r2SCAN on HSE06 geometries gives hafnium on the magnesium site (Hf_Mg) in rocksalt MgO (charge 0, spin 1, about C2h symmetry, nucleus: Mg with 6 O at 2.10 to 2.18 Å, 2.95 Å from the atom with the most spin, mean of 2 alike) a ²⁵Mg nuclear quadrupole coupling constant of -2.68 MHz and a local spin population from Voronoi analysis of 0.041 electrons.
HSE06 gives a magnesium–gallium defect pair (Mg_Si–Ga_Si) in 4H-SiC (4H polytype, charge 0, spin 3/2, on the hexagonal site of Si and the quasi-cubic site of Si, about Cs symmetry, nucleus: Mg with 4 C at 2.08 to 2.17 Å, part of the defect, 2.08 Å from the atom with the most spin) a ²⁵Mg nuclear quadrupole coupling constant of -3.18 MHz, a η_EFG of 0.69, a local spin population from Voronoi analysis of 0.149 electrons, a site-projected net spin of s character (PAW sphere) of -0.011 electrons, a Np↑ − Np↓ in the atom's PAW sphere of 0.056 electrons and a d contribution to the site's PAW-sphere spin magnetisation of 0.021 electrons.
r2SCAN on HSE06 geometries gives a magnesium–carbon defect pair (Mg_Zr–C_O) in monoclinic ZrO₂ (charge +1, spin 1/2, on the O site with 3 Zr at a mean 2.09 Å, about C1 symmetry, nucleus: Mg with 4 O at 1.95 to 2.05 Å and 1 C at 2.10 Å, part of the defect, 2.1 Å from the atom with the most spin) (remark: this charge is never the stable one; the sign means little, as η is near 1) a ²⁵Mg nuclear quadrupole coupling constant of 7.90 MHz.
r2SCAN on HSE06 geometries predicts that a nitrogen–magnesium defect pair (N_O–Mg_Hf) in monoclinic HfO₂ (charge 0, spin 1/2, on the O site with 3 Hf at a mean 2.08 Å, about C1 symmetry, nucleus: Mg with 6 O at 2.01 to 2.29 Å and 1 N at 2.37 Å, part of the defect, 2.37 Å from the atom with the most spin) has a ²⁵Mg nuclear quadrupole coupling constant of 5.48 MHz and a local spin population from Voronoi analysis of 0.011 electrons.